compound  space group  method  atomic volume [A^3/atom]
Sn8GePb7  P-4  MACE-MPA-0 (machine-learned potential)  37.9